Simulation summary

| Compound | Case | Functional | Remark | Activation barrier from the adsorbed reactant [eV] |
|---|---|---|---|---|
| reaction TiCpCl3* → TiCpCl2* + Cl* on Al-terminated Al3Ti(110) precovered with 17.1 H per nm² | supercell area of 1.4 nm² | r²SCAN+rVV10//rev-vdW-DF2 | the same calculation in rev-vdW-DF2 missed its lab check on clean surfaces' barriers; the layer rearranges into a higher form than its reference, and a lower one may exist; the search may have missed a lower arrangement of the layer | 0.24 |